magnesium metastannate (MgSnO3) [#11] by DFT (r2SCAN) → average distance between Mg and its 5 nearest neighbours 2.032 Å